DFT results

1. V4AuCuC2 (P-6m2), Ni substituting for Cu, 1 in 4: HISS D(E) averaged from about 0.4 eV below to about 0.4 eV above EF 0.461 states/eV per atom
2. ZrTi2In5 (I4/mmm), neutral Zr-on-In antisite (next to 6 In, 4 Ti and 2 Zr), 32-atom cell: r²SCAN D(E) averaged from about 0.4 eV below to about 0.4 eV above EF 0.603 states/eV per atom
3. Cr3Si-type AlMo3: GGA-PBEsol D(E) averaged from about 0.4 eV below to about 0.4 eV above EF 0.431 states/eV per atom
4. pyrochlore V2Y2O7, tantalum-on-vanadium substitution, 1 of 8 replaced: r²SCAN (remark: doubtful: the average over energy may be far from the value at the Fermi level itself, and can even change the other way) D(E) averaged from about 0.4 eV below to about 0.4 eV above EF 0.182 states/eV per atom
5. silver antimony ditelluride (P-3m1, trigonal): r2SCAN+SOC D(E) averaged from about 0.4 eV below to about 0.4 eV above EF 0.478 states/eV per atom
6. Ti5MoBi2 intermetallic (I4/mmm, tetragonal): optB88-vdW D(E) averaged from about 0.4 eV below to about 0.4 eV above EF 0.951 states/eV per atom
7. europium hafnate (Fd-3m, cubic), sulfur-on-oxygen substitution (next to 4 Eu), 1 of 28 replaced: r²SCAN D(E) averaged from about 0.4 eV below to about 0.4 eV above EF 0.230 states/eV per atom, near-EF spin polarization 96.43 %, net spin magnetic moment per cell 48 Bohr magnetons, maximum local spin moment 6.074 Bohr magnetons
8. Y2RuAgC (yttrium ruthenium silver carbide) (P4/mmm, tetragonal), boron-on-carbon substitution, 1 of 6 replaced: r2SCAN+SOC D(E) averaged from about 0.4 eV below to about 0.4 eV above EF 0.488 states/eV per atom
9. V6RhPt intermetallic (Pm-3, cubic), iron-on-rhodium substitution, 1 of 4 replaced: r²SCAN D(E) averaged from about 0.4 eV below to about 0.4 eV above EF 1.006 states/eV per atom
10. Ta5BGe3 (P63/mcm), neutral C interstitial, 36-atom cell: GGA-PBEsol D(E) averaged from about 0.4 eV below to about 0.4 eV above EF 0.409 states/eV per atom
11. Cu3Au-type SnNi3, rhodium-on-tin substitution, 1 of 8 replaced: r²SCAN D(E) averaged from about 0.4 eV below to about 0.4 eV above EF 1.012 states/eV per atom
12. SrRhAl4Si2 (strontium rhodium aluminum silicide) (P4/mmm, tetragonal): r2SCAN+SOC D(E) averaged from about 0.4 eV below to about 0.4 eV above EF 0.218 states/eV per atom
13. Zr3TaTe8 (zirconium tantalum telluride) (R-3m, rhombohedral): r2SCAN+SOC D(E) averaged from about 0.4 eV below to about 0.4 eV above EF 0.415 states/eV per atom
14. ordered SrMg0.8Zn0.2 (P4/mmm, tetragonal), mercury-on-zinc substitution, 1 of 4 replaced: HSE D(E) averaged from about 0.4 eV below to about 0.4 eV above EF 0.738 states/eV per atom
15. fluorite-type cobalt disilicide, nickel-on-silicon substitution, 1 of 32 replaced: optB86b-vdW D(E) averaged from about 0.4 eV below to about 0.4 eV above EF 0.409 states/eV per atom
16. CsCl-type ruthenium monosilicide, lead-on-silicon substitution, 1 of 16 replaced: HISS D(E) averaged from about 0.4 eV below to about 0.4 eV above EF 0.108 states/eV per atom